Task: estimate the LDA result for a parallel bilayer of GaSe-type AlTe in AbbA BccB stacking (stacking order: bottom → top, anions: uppercase) (remark: not checked against measurements).
Answer: interlayer separation measured between the facing planes of atoms 3.351 Å, Δφ (electrostatic potential in vacuum, above minus below) -28.9 mV, in-plane rigid-layer mode frequency 14.5 1/cm, rigid-layer breathing mode frequency 24.8 1/cm and V_top − V_bottom (mean electrostatic potential at each layer's atoms) -33.0 mV

Task: estimate the rev-vdW-DF2 result for a bilayer of α-In2Se3-type Al2Te3 (fourfold side down) in AbBcA BaAcB stacking (stacking order: bottom → top, anions: uppercase) (remark: not checked against measurements; rough, as the gap is nearly or fully closed; sensitive to the choice of valence shells).
Answer: interlayer separation measured between the facing planes of atoms 3.439 Å

Task: estimate the LDA result for an antiparallel ZnCl2/HfS2 heterobilayer (CdI2-type ZnCl2 on top) in AbC AcB stacking (site order bottom to top, uppercase = anion, coherently strained layers) (remark: not checked against measurements).
Answer: interlayer separation measured between the facing planes of atoms 2.907 Å, Δφ (electrostatic potential in vacuum, above minus below) 130.2 mV, in-plane rigid-layer mode frequency 17.8 1/cm and rigid-layer breathing mode frequency 35.9 1/cm

Q: What does rev-vdW-DF2 give for a bilayer of MoSiGeN4 (N-Ge-N-Mo-N-Si-N from the bottom) on WSi2N4 in AbBcBbA BcCaCcB stacking (site order bottom to top, uppercase = anion, coherently strained layers) (remark: not checked against measurements)?
A: The interlayer separation measured between the facing planes of atoms is 2.927 Å, the Δφ (electrostatic potential in vacuum, above minus below) is 695.5 mV, the in-plane rigid-layer mode frequency is 16.3 1/cm and the rigid-layer breathing mode frequency is 28.0 1/cm.

Task: estimate the optB86b-vdW result for bilayer GaSe-type Ga2SSe, AbbA BaaB stacking, top layer flipped relative to the bottom one so that Se faces Se, top layer Se-Ga-Ga-S from the bottom (stacking order: bottom → top, anions: uppercase) (remark: not checked against measurements; sensitive to the choice of valence shells).
Answer: interlayer separation measured between the facing planes of atoms 3.264 Å

Q: What does r2SCAN+rVV10 give for a single GaSe-type InS layer on a single SnSe2 layer in parallel orientation and AbC AbbA registry (site order bottom to top, uppercase = anion, coherently strained layers) (remark: not checked against measurements)?
A: The interlayer separation measured between the facing planes of atoms is 3.073 Å, the Δφ (electrostatic potential in vacuum, above minus below) is 6.4 mV, the in-plane rigid-layer mode frequency is 14.9 1/cm, the rigid-layer breathing mode frequency is 25.5 1/cm and the sheet density of electrons donated by the lower layer to the upper layer is -0.23 ×10¹² cm⁻².